PBE gives NaAg2SbS4 (I-42m) an effective mass of electrons of 0.17 m_e. PBE+D3(BJ) predicts that WSe3 (P4/ncc) (-1.5% biaxial strain in the (001) plane) has an effective mass of electrons of 0.29 m_e. BLYP+D3(BJ) predicts that θ-alumina (+0.8% uniaxial strain along [010]) has an effective mass of electrons of 0.41 m_e. rSCAN predicts that Ge₂ZrTiO₆ (Fm3̄m) has an effective mass of electrons of 0.29 m_e. PBE+D3(BJ) gives Bi₂S₂ICl (Pmn2₁) an effective mass of electrons of 0.38 m_e. r2SCAN predicts that berlinite (aluminum phosphate) (P3₁21) (at 15 GPa) has an effective mass of electrons of 0.46 m_e. vdW-DF2 gives chromium trioxide (Ama2) (remark: doubtful: the k-points may have missed a band edge, or a crossing of bands) an effective mass of electrons of 6.19 m_e. PBE+D3(BJ) gives Al₂InP₃ (P3m1) an effective mass of electrons of 0.35 m_e. PBE predicts that GeZnO₂ (P3m1) (on the lattice of CdZnO2) (remark: doubtful) has an effective mass of electrons of 0.70 m_e. LDA predicts that CuAlBr4 (Cmmm) (remark: doubtful: the gap is so narrow that the bands may be inverted) has an effective mass of electrons of 0.28 m_e. LDA predicts that Ge4N4OS (Cm) has an effective mass of electrons of 0.29 m_e. TPSS predicts that TiHfSrBaO₆ (Pmm2) has an effective mass of electrons of 0.67 m_e.